[r2SCAN+rVV10 shifted to the HSE06 gap] C₉H₇CrO₃ (P1̄, triclinic): E_onset (direct absorption, α = 1/μm) = 3.05 eV, calculated absorption edge offset above Eg = 0.04 eV, E_onset (direct absorption, α = 10/μm) = 3.06 eV, α_direct at λ = 589 nm = 0.00 per μm, ideal solar cell efficiency η (thickness L = 0.5 μm, direct absorption) = 2.9 %